triclinic Li2HgSiSe3Te in P1, No. 1, ordered P1 structure with 50% unlike-atom pairs
functional: r2SCANh
remark: doubtful: it includes the strain energy of another functional's geometry
energy relative to the Cm order: 6.736 meV/atom

rhombohedral CaMgAg3AuIn2 in R3m, No. 160, ordered R3m structure with 50% unlike-atom pairs
functional: PBEsol
remark: doubtful: the cells may differ in a second way, such as a distortion that only some of them made, so their differences needn't come from the stated change
energy relative to the Cm order: -9.107 meV/atom

FeCo3Pd in P1, P1 order
functional: MACE-MPA-0 (machine-learned potential)
energy relative to the Cm order: -6.352 meV/atom

triclinic Cu2ZnGeS3Te in P1, No. 1, ordered P1 structure with 42% unlike-atom pairs
functional: PBEsol
energy relative to the Cm order: 5.803 meV/atom

Pt10NiPd in C2/m
functional: HSE06
remark: doubtful: it includes the strain energy of another functional's geometry
energy relative to the Cm order: -15.18 meV/atom

triclinic Bi6Se4S2Te3 in P-1, No. 2
functional: LDA
remark: doubtful: it includes the strain energy of another functional's geometry
energy relative to the Cm order: 0.388 meV/atom

triclinic ordered ScSi0.25Ge0.75 in P-1, No. 2, ordered P-1 structure with 25% unlike-atom pairs
functional: PET-OMAD-S (machine-learned potential)
energy relative to the Cm order: -1.534 meV/atom

triclinic MgAgInSe2S in P1, No. 1, ordered P1 structure with 56% unlike-atom pairs
functional: HSE12s
remark: doubtful: it includes the strain energy of another functional's geometry
energy relative to the Cm order: -13.69 meV/atom

triclinic ZrTa3Pt2Ge4 in P-1, No. 2
functional: HSE06
remark: doubtful: it includes the strain energy of another functional's geometry
energy relative to the Cm order: -9.750 meV/atom

orthorhombic FeCo2Ni2Pt in Amm2, No. 38, ordered Amm2 structure with 71% unlike-atom pairs
functional: OFR2
remark: doubtful: it includes the strain energy of another functional's geometry
energy relative to the Cm order: -0.527 meV/atom

BeZnSe2 in Pm
functional: r2SCAN
energy relative to the Cm order: 7.473 meV/atom

PbTaNbO6 in P-1, P-1 order with 33% unlike pairs
functional: sX-LDA
remark: doubtful: it includes the strain energy of another functional's geometry
energy relative to the Cm order: -0.015 meV/atom

Cu2CdSnSe3Te in Ama2
functional: r2SCAN0
remark: doubtful: it includes the strain energy of another functional's geometry
energy relative to the Cm order: 6.040 meV/atom

In3AlAs4 in Pm, P1 order with 42% unlike pairs
functional: PBEsol
energy relative to the Cm order: -2.626 meV/atom

monoclinic ordered SnS1.5Se0.5 in Pm, No. 6
functional: TPSS
remark: doubtful: it includes the strain energy of another functional's geometry
energy relative to the Cm order: 0.068 meV/atom

monoclinic ordered GaSe0.25S0.75 in C2/m, No. 12, ordered C2/m structure with 50% unlike-atom pairs
functional: SCAN+rVV10
remark: doubtful: it includes the strain energy of another functional's geometry
energy relative to the Cm order: -1.439 meV/atom

monoclinic Cs2CdSnTeSe3 in P21, No. 4
functional: r2SCAN+D3(BJ)-ATM
remark: doubtful: it includes the strain energy of another functional's geometry
energy relative to the Cm order: -2.413 meV/atom

LuPd3Au in P1, P1 order with 39% unlike pairs
functional: PET-OMAD-S (machine-learned potential)
energy relative to the Cm order: 7.400 meV/atom

orthorhombic ordered InAs0.5P0.5 in Pmn21, No. 31
functional: PBEsol
energy relative to the Cm order: -0.988 meV/atom

triclinic Al2SSeTe in P1, No. 1, ordered P1 structure with 62% unlike-atom pairs
functional: r2SCAN50
remark: doubtful: it includes the strain energy of another functional's geometry
energy relative to the Cm order: -12.01 meV/atom

triclinic Y4N2STeSe in P-1, No. 2, ordered P-1 structure with 60% unlike-atom pairs
functional: r2SCAN
energy relative to the Cm order: 5.374 meV/atom

triclinic K2SrZn2Se3S in P1, No. 1, ordered P1 structure with 41% unlike-atom pairs
functional: r2SCANh
remark: doubtful: it includes the strain energy of another functional's geometry
energy relative to the Cm order: -5.103 meV/atom

orthorhombic Cu3AsSeS3 in Amm2, No. 38
functional: HSE06
remark: doubtful: it includes the strain energy of another functional's geometry
energy relative to the Cm order: 2.407 meV/atom

Ga4TeS3 in Pm, P1 order with 39% unlike pairs
functional: N12
remark: doubtful: it includes the strain energy of another functional's geometry
energy relative to the Cm order: 0.808 meV/atom